Computed values

Sc₂Nb₂CN₃ [R3̄m, rhombohedral], -3% (0001) biaxial strain, out-of-plane dimension fixed / PBEsol / density of states N(E) averaged over approximately EF ± 0.2 eV 0.348 states/eV per atom / total energy per atom referenced to zero strain 40.25 meV per atom / mean in-plane normal stress in the tension-positive convention -20.16 GPa
AuLi [P6₃/mmc, hexagonal], at the lattice parameters of AuSn / LDA / density of states N(E) averaged over approximately EF ± 0.2 eV 0.283 states/eV per atom / ⟨vF⟩ 7.899 10⁵ m/s
ordered Hf₀.₅Ti₀.₅Si₂ [Amm2, orthorhombic] / PBE / density of states N(E) averaged over approximately EF ± 0.2 eV 0.230 states/eV per atom
Ga₃NPAs [P3m1, trigonal] / LDA / density of states N(E) averaged over approximately EF ± 0.2 eV 0.086 states/eV per atom
rammelsbergite (NiAs2) [Pnnm] / PBEsol / density of states N(E) averaged over approximately EF ± 0.2 eV 0.426 states/eV per atom
InGaNAs [R3m, rhombohedral] / r²SCAN / density of states N(E) averaged over approximately EF ± 0.2 eV 0.080 states/eV per atom
MoAl2 [I4/mmm] / PBE+SOC / density of states N(E) averaged over approximately EF ± 0.2 eV 0.896 states/eV per atom / ⟨vF⟩ 3.042 10⁵ m/s
TiNbRu2 [Fm-3m] / LDA (remark: doubtful) / density of states N(E) averaged over approximately EF ± 0.2 eV 0.910 states/eV per atom
ordered EuCd₀.₅Zn₀.₅ [P4/mmm, tetragonal], P = 1 GPa / PBEsol (remark: doubtful) / density of states N(E) averaged over approximately EF ± 0.2 eV 1.427 states/eV per atom / ⟨vF⟩ 2.059 10⁵ m/s / spin polarization P close to the Fermi level 65.69 %
Au2Bi [Fd-3m], at 1.5 GPa / PBE / density of states N(E) averaged over approximately EF ± 0.2 eV 0.227 states/eV per atom
FePtSb [P6̄2m, hexagonal], P = 6 GPa / LAK / density of states N(E) averaged over approximately EF ± 0.2 eV 0.511 states/eV per atom / spin polarization P close to the Fermi level -34.63 % / largest local magnetic moment (spin contribution) 2.982 Bohr magnetons
ordered Ta₀.₅Nb₀.₅As₀.₅P₀.₅ [Imm2, orthorhombic] / SCAN / density of states N(E) averaged over approximately EF ± 0.2 eV 0.149 states/eV per atom
SnGeCS [R3m, rhombohedral], P = 16 GPa / r²SCAN / density of states N(E) averaged over approximately EF ± 0.2 eV 0.155 states/eV per atom
SrPbO3 [Pm-3m] / AM05 (remark: doubtful) / density of states N(E) averaged over approximately EF ± 0.2 eV 0.115 states/eV per atom
LaCo₂GeSi [I4mm, tetragonal], (110) biaxial strain, ε = -0.75% / PBEsol / density of states N(E) averaged over approximately EF ± 0.2 eV 0.774 states/eV per atom / total energy per atom referenced to zero strain 1.424 meV per atom / mean in-plane normal stress in the tension-positive convention -1.715 GPa
La₂FeAlO₆ [P4/mmm, tetragonal] / PBE / density of states N(E) averaged over approximately EF ± 0.2 eV 0.253 states/eV per atom / spin polarization P close to the Fermi level -55.60 % / largest local magnetic moment (spin contribution) 2.106 Bohr magnetons
IrSi [Pm3̄m, cubic], P = 1.5 GPa / r²SCAN / density of states N(E) averaged over approximately EF ± 0.2 eV 1.094 states/eV per atom / ⟨vF⟩ 3.579 10⁵ m/s
NbSnSe₂Te₂ [P2/m, monoclinic], -4.5% (001) biaxial strain, out-of-plane dimension fixed / LDA / density of states N(E) averaged over approximately EF ± 0.2 eV 0.407 states/eV per atom
Cu2Cd2N [P4/mmm], at 3 GPa / AM05 / density of states N(E) averaged over approximately EF ± 0.2 eV 0.353 states/eV per atom
Li6CS [P-6m2], +1.5% biaxial strain in the (0001) plane / PBE / density of states N(E) averaged over approximately EF ± 0.2 eV 0.100 states/eV per atom / total energy per atom referenced to zero strain 1.726 meV per atom / mean in-plane normal stress in the tension-positive convention 1.626 GPa
ordered TaAs₀.₅P₀.₅ [P6̄m2, hexagonal], +3% uniaxial strain parallel to [112̄0] / r²SCAN / density of states N(E) averaged over approximately EF ± 0.2 eV 0.144 states/eV per atom / total energy per atom referenced to zero strain 9.298 meV per atom / applied uniaxial stress (σ > 0 for tension) 5.942 GPa
PbSnSb2 [P-6m2] / rSCAN / density of states N(E) averaged over approximately EF ± 0.2 eV 0.203 states/eV per atom / ⟨vF⟩ 7.245 10⁵ m/s
TiWCN [R3m, rhombohedral] / TPSS / density of states N(E) averaged over approximately EF ± 0.2 eV 0.335 states/eV per atom / ⟨vF⟩ 6.232 10⁵ m/s
ordered W₀.₅Mo₀.₅O₃ [P4/mmm, tetragonal], P = 7.5 GPa / optB88-vdW (remark: doubtful) / density of states N(E) averaged over approximately EF ± 0.2 eV 0.090 states/eV per atom